Simulation summary

According to SevenNet-0 (machine-learned potential), ordered LuGaSi0.5Ge1.5O7 in C2/m has a formation energy of -2.27 eV/atom.